Relaxed structures from a DFT study of the aqueous oxidation of the Si-H bond of SiH(GeH3)2-H (a cluster model of SiGe) by H2O2 with HCl; 3 further explicit waters, its parts already together, one-step oxidation

They can include metastable forms and fragments. Learned potentials proposed many of the starting structures.

The reactants' complex (1 Cl, 2 Ge, 17 H, 5 O and 1 Si atoms, singlet), relaxed in B3LYP-D4 in a continuum of water:
26
pbc="F F F"
Ge -2.798 1.169 0.49
Si -0.733 2.366 0.597
Ge -0.027 2.907 -1.624
H 0.304 1.535 1.261
O -0.647 -2.345 0.545
O -0.554 -1.504 1.709
Cl 2.518 -0.948 1.874
O -0.021 -1.021 -1.546
O 2.236 -0.109 -1.063
O 1.493 -3.82 0.983
H -3.916 2.094 -0.039
H -3.235 0.628 1.867
H -2.671 -0.02 -0.483
H -0.903 3.612 1.393
H 1.511 3.024 -1.716
H -0.644 4.24 -2.096
H -0.474 1.804 -2.607
H -0.302 -1.536 -0.697
H 0.396 -1.202 1.713
H 2.007 -3.05 1.319
H 0.932 -0.572 -1.358
H -0.677 -0.315 -1.7
H 2.302 0.856 -1.147
H 2.388 -0.309 -0.1
H 0.066 -3.045 0.695
H 1.448 -4.438 1.73

The products' complex (1 Cl, 2 Ge, 17 H, 5 O and 1 Si atoms, singlet), relaxed in B3LYP-D4 in a continuum of water:
26
pbc="F F F"
Ge -1.684 1.574 2.365
Si -1.745 1.138 0.013
Ge -0.185 2.535 -1.148
H -0.408 -1.003 -1.451
O 0.323 -1.428 -2.009
O -1.42 -0.476 -0.323
Cl -0.347 -2.239 1.905
O 2.407 -0.183 -1.305
O 1.883 -0.069 1.337
O 0.626 -3.635 -0.729
H -2.587 0.609 3.16
H -2.18 3.016 2.609
H -0.248 1.467 2.915
H -3.111 1.42 -0.506
H -0.741 3.973 -1.24
H 0.065 2.022 -2.583
H 1.171 2.595 -0.417
H 1.189 -0.892 -1.78
H -1.144 -1.062 0.436
H 0.32 -3.321 0.158
H 2.245 -0.081 -0.326
H 2.439 0.719 -1.66
H 1.473 0.77 1.601
H 1.202 -0.75 1.544
H 0.45 -2.357 -1.587
H 0.009 -4.342 -0.978
